Calculated properties

PBE0@PBE run on Si₂GeO₆ in No. 5 finished: computed band gap = 7.27 eV